Simulation summary

DFT-PBEsol predicts that the zirconium nitride ZrN (#194) has an a-axis length of 3.164 angstrom, a unit-cell parameter c of 5.440 angstrom, a density ρ of 7.409 g/cm3, a mean nearest-neighbour (NN) spacing of 2.278 angstrom and a minimum atomic pair distance r_min of 2.278 angstrom. In experiments on ZrN (phase not stated), the density is 7.09 g/cm³ (cubic).